Computed values

PBE0-D3(BJ) on r2SCAN+rVV10 geometries predicts that the reaction Si-CH3 + HBr → Si-Br + CH4 of one molecule with one Si-CH3 bond in organosilicate glass (SiCOH) with CH3/Si = 2/3 (Si<sub>27</sub>C<sub>18</sub>O<sub>45</sub>H<sub>54</sub> model) (mean value for 3 representative bonds) (remark: barely checked against measurements; the glass is a bond-switching model; probably about 0.2 eV too low, to judge by coupled cluster on molecules; at some sites a higher saddle may lie on the way) has a transition state energy E<sub>TS</sub> (referenced to the free gas and pristine glass) of 1.51 eV and a reaction barrier measured from the molecule's most stable state beside the bond of 1.91 eV. optB88-vdW//rev-vdW-DF2 gives CH<sub>2</sub>CHCHO(ads) on Cu(111) (remark: the same calculation in rev-vdW-DF2 missed its lab check on binding energies) a harmonic ΔG<sub>ads</sub> at 200 °C, 10 Pa of 0.53 eV, a harmonic ΔG<sub>ads</sub> at 300 °C, 10 Pa of 0.81 eV and a harmonic ΔG<sub>ads</sub> at 400 °C, 10 Pa of 1.07 eV. rev-vdW-DF2 predicts that the band of the wag of NH2 bonded to two Si (one mode per cell) at the reacting site before the step N-MoCl4* + NH3 → N-MoCl3(NH2)* + HCl (earlier: MoCl5 binds at N-H and loses Cl as HCl; one surface proton had also moved) on β-Si<sub>3</sub>N<sub>4</sub>(0001) with surface densities of 6.0 nm⁻² for NH<sub>2</sub> and 6.0 nm⁻² for NH (1.5 nm² per periodic cell) (remark: not checked against measurements) has a surface-normal component of the infrared intensity per cell of 8.9 km/mol. r²SCAN gives an ordered alloy with Sc substituting for 1 of 2 Al atoms in aluminum nitride (space group P6<sub>3</sub>mc, No. 186) (wurtzite phase, neutral AlScN<sub>2</sub> cell with P3m1 symmetry, Sc ordered in complete (0001) layers, under uniaxial tensile stress along [0001]) a lateral strain in the [2-1-10] direction at 1% elongation of -0.3 %, a lateral strain in the [2-1-10] direction at 2.5% elongation of -0.8 %, a lateral strain in the [2-1-10] direction at 5% elongation of -1.5 %, a lateral strain in the [2-1-10] direction at 7.5% elongation of -2.0 %, a lateral strain in the [2-1-10] direction at 10% elongation of -2.5 % and a lateral strain in the [2-1-10] direction at 12.5% elongation of -2.9 %.